Computed values

Calculations on cubic InPb3 (space group Pm-3m) with a calculation of the electrons' pair interaction (RPA screening on LDA's bands, with Morel-Anderson retardation) yield a renormalised Coulomb pseudopotential (phonon energy 25 meV) of 0.10.

Calculations on ZrTc2 (space group Fd-3m) with a calculation of the electrons' pair interaction (RPA screening on LDA's bands, with Morel-Anderson retardation) yield a renormalised Coulomb pseudopotential (phonon energy 25 meV) of 0.13.

With a calculation of the electrons' pair interaction (RPA screening on LDA's bands, with Morel-Anderson retardation), we obtain for cubic Ti2RuIr (space group Fm-3m) a renormalised Coulomb pseudopotential (phonon energy 25 meV) of 0.13.